r2SCAN+U+rVV10 run on YFeAsO₆ [P1] finished: density = 4.98 g/cm³, energy above competing phases = 69 meV/atom
DFT (r2SCAN) run on Y₄CoSi₂ [Pm] finished: energy of formation = -0.58 eV/atom
DFT (r2SCAN) run on tellurium trioxide [P4₁2₁2] finished: density = 4.87 g/cm³, energy above competing phases = 359 meV/atom, cohesive energy = 3.27 eV/atom; vs lab value: TeO3 (amorphous, α): density 5.075 g/cm³ (289 K)
r2SCAN+U run on lithium manganese phosphate [Pnma] finished: net moment = 0.00 μB/atom
hybrid DFT (HSE06) run on LuBiMn₂Si₂O₁₀ [C2] finished: calculated band gap = 3.81 eV
G₀W₀@HSE06 with spin-orbit coupling run on Tl2Te [P63/mmc] finished: inversion energy by G0W0 (negative if inverted) = 0.49 eV, margin of the class by G0W0 = 0.49 eV, lasting inversion energy by G0W0 = 0.49 eV
PBEsol+DMFT at 600 K with a fixed double counting, paramagnetic run on TiTaMn4 [F-43m], double counting: fixed, bands: pbesol, kelvin: 600 finished: paramagnet's gap by DMFT = 0.0 eV, mass enhancement by DMFT = 1.82, electronic heat capacity coefficient γ by DMFT, per formula unit = 53.2 mJ/(mol K²), paramagnet's largest lasting local moment along one axis by DMFT = 0.86 μB, largest instantaneous local moment along one axis by DMFT = 2.20 μB
DFT (r2SCAN) run on Ca₂Cu₂Te₃ [P3̄m1] finished: energy of formation = -1.04 eV/atom
DFT (r2SCAN) run on MnRu₃Si₄ [P2₁] finished: energy of formation = -0.58 eV/atom
DFT (r2SCAN) run on SrMo₂O₆ [Pmma] (remark: the magnetic order is undecided) finished: net moment = 0.22 μB/atom
r2SCAN+U run on CrV3O7 [P-1] finished: energy of formation = -2.46 eV/atom
DFT (r2SCAN) run on Sc7Si3 [Pnma] finished: energy of formation = -0.58 eV/atom